Simulation summary

| crystal | case | theory | remark | solute trapping energy at the most stable trap site relative to an interstitial site in bulk Au, negative if trapped [eV] |
|---|---|---|---|---|
| B at the Au Σ11 (113) symmetric tilt GB with [1-10] tilt axis (fcc) | one solute atom per 0.71 nm² | DFT-r2SCAN | this method missed its lab check | -0.41 |